Task: estimate the HSE06 result for LaAlH₆ (space group R-3m, no. 166).
Answer: calculated VBM–CBM gap 1.0 eV